Calculated properties

Within r²SCAN+rVV10, a single Sn atom adsorbed on monolayer 1T-PtS2 (remark: may depend on the cell and k-mesh) is found to have a shortest interatomic distance to S at the top of the lowest hopping barrier of 2.63 Å, an adatom height at the transition state of the easiest hop, relative to the clean surface's outermost atom of 1.84 Å, a Bader charge at the saddle point of the lowest-barrier hop of 0.90 e and an abs(m_s) of the adatom from Hirshfeld partitioning, saddle point of the lowest-barrier hop of 0.25 Bohr magnetons.
Adsorbed O* on the (110) facet of AlRu (No. 221) (bulk-terminated stepped (5 4 -1) surface with steps along [1-11] and 10.9 Å wide terraces, O adsorbed at the terrace centre at one atom per 10.3 Å of step, bonded to 2 Al and 2 Ru of the terrace) was studied in DFT-PBEsol (remark: not checked against measurements; on a coarse k-mesh; may be a saddle), where its energy relative to the most stable mid-terrace site equals 0.16 eV.